Calculated properties

[PET-OMat-S (machine-learned potential)] Heusler LiIrGa₂(110) surface, thickness t = 4.3 Å: γ_surf = 0.87 J/m^2